Task: estimate the PBE result for a hcp Rh(10-11) slab (12.3 Å film).
Answer: density of states within about 0.2 eV of the Fermi energy 1.684 states/eV per atom